DFT results

Re at the bcc Mo Σ5 (210)[001] symmetric tilt GB, solute in place of a boundary-plane Mo atom, 1 per 0.89 nm² by r2SCAN meta-GGA (remark: this method missed its lab check) -> energy of the segregated solute minus that of the solute on a substitutional site in bulk Mo -0.27 eV